Simulation summary

Calculations on moissanite-6H (silicon carbide) (-1.6% biaxial strain parallel to (0001)) with DFT-PBE yield a unit-cell parameter a of 3.050 Å, a c lattice constant of 15.26 Å, a density ρ of 3.249 g/cm3, an average nearest-neighbor distance ⟨d_NN⟩ of 1.875 Å, a min. C–1NN distance of 1.875 Å and a longest C–X distance (X = first-shell neighbor) of 1.902 Å. When unstrained SiC (α (6H), P63mc) is measured, the density is 3.2 g/cm³. When unstrained SiC (α, P63mc) is measured, a = 3.082, c = 15.112 Å.
Calculations on GeHf2N4 [P2_1/m, no. 11] with DFT-PBEsol yield a density ρ of 7.960 g/cm3, an average nearest-neighbor distance ⟨d_NN⟩ of 1.941 Å, a unit-cell parameter a of 7.910 Å, a lattice parameter b of 3.348 Å, a c lattice constant of 8.595 Å and a lattice angle β of the conventional cell of 117.1 deg.